Computed values

formula & case & method & C_Q(¹⁴N) [MHz] & atomic spin population (Voronoi partitioning) [electrons] \\
\hline
AlN & S-Ca pair (S_N–Ca_Al), charge +1, spin 1/2, about Cs symmetry, nucleus: N with 4 Al at 1.86 to 1.91 Å, 2.78 Å from the atom with the most spin, mean of 2 alike & r2SCAN on HSE06 geometries & 0.06 & 0.064 \\
gallium nitride (GaN) & substitutional Tc impurity at the Ga site, charge +2, spin 1, about C3v symmetry, nucleus: N with 1 Tc at 1.90 Å and 3 Ga at 2.02 to 2.04 Å, 1.9 Å from the atom with the most spin, mean of 3 alike & r2SCAN on HSE06 geometries & 0.54 & 0.079 \\